Q: What does HSE06 give for the (010) surface of SnLiBr$_3$ (P2$_1$/m, No. 11) (thickness t = 4.3 Å)?
A: The calculated band gap is 4.18 eV.

Q: What does vdW-DF-C09 give for the (100) surface of InNi$_3$ (I4/mmm, No. 139) (thickness t = 5.7 Å)?
A: The work function is 4.55 eV.

Task: estimate the HSEsol result for the (110) surface of MnFe2CoNi2 (P4mm) (6.9 Å film).
Answer: spin polarisation in the vicinity of the Fermi level -29.30 % and maximum spin magnetic moment on a single atom 4.196 μB

Q: What does PBEsol give for the neutral Sc vacancy in In$_8$NiSc$_2$ (P4/mmm, No. 123) (supercell size: 33 atoms, reference: pure elements)?
A: The formation energy is 1.60 eV.

Q: What does PBEsol give for the (100) surface of In$_3$TiZr$_4$ (I4/mmm, No. 139) (thickness t = 6.5 Å)?
A: The D(E) averaged from about 0.2 eV below to about 0.2 eV above E$_F$ is 1.367 states/eV per atom.

Task: estimate the r2SCAN result for the (10-11) surface of HfCo2P2 (P-3m1) (13.9 Å film).
Answer: work function 4.36 eV

Task: estimate the PBEsol result for Sc4PdZnGa2 (R-3m) (remark: without LO-TO splitting).
Answer: ω$_{max}$(Γ) 238 cm⁻¹

Task: estimate the PBEsol result for a neutral Ca vacancy in CaYRhPd (F-43m) (32-atom cell, from the pure elements).
Answer: formation energy 2.80 eV

Q: What does HSEsol give for NiRhZrMg (F$\bar{4}$3m, No. 216)?
A: The D(E) averaged from about 0.4 eV below to about 0.4 eV above E$_F$ is 0.534 states/eV per atom.

Q: What does optB88-vdW give for the (100) surface of Rh$_2$Mg$_2$Sr (P4/mbm, No. 127) (thickness t = 11.6 Å)?
A: The calculated band gap is 0.00 eV.

Q: What does sX-LDA give for a free-standing 2D crystal of Al$_2$Mg$_2$S$_3$Te$_2$ (P$\bar{3}$m1, No. 164) (1L)?
A: The IP is 5.87 eV.

Q: What does PBEsol give for Sn$_7$BeMn$_4$ (Cm, No. 8) (short dopant–dopant distance)?
A: The D(E) averaged from about 0.4 eV below to about 0.4 eV above E$_F$ is 0.615 states/eV per atom, the spin polarisation in the vicinity of the Fermi level is -23.39 %, the total spin magnetic moment of the cell is 16.67 μB, the maximum spin magnetic moment on a single atom is 2.292 μB and the pair interaction energy (negative = attractive) is 0.019 eV.